DFT results

| Compound | System | Theory | Remark | Mean energy of the minority-spin V d level in the conduction band relative to the VBM [eV] | E − EV at the bottom of the minority-spin V d conduction-band level [eV] | Upper band edge of the V d level (minority spin) in the CB above the VB edge [eV] | Electron filling of the minority-spin vanadium d level within the conduction band [%] | V weight of the minority-spin V d level in the CB [%] |
|---|---|---|---|---|---|---|---|---|
| ZnO (P63mc) with V on 1.39% of the Zn sites (5.9×10²⁰ cm⁻³) | periodic array of neutral dopants, at the undoped r2SCAN lattice, no spin-orbit coupling | TASK on r2SCAN geometries | not checked against measurements | 5.21 | 4.97 | 5.59 | 0.0 | 70 |
| InGaZnO4 (R3m) with V on 11.1% of the In sites (1.4×10²¹ cm⁻³) | crystal with Ga and Zn in separate layers, periodic array of neutral dopants, at the undoped r2SCAN lattice, site symmetry m, no spin-orbit coupling | HSE06 on r2SCAN geometries | not checked against measurements; another form is close in energy, and other methods may prefer it; the relaxation didn't fully converge | 5.43 | 5.33 | 5.50 | 0.0 | 79 |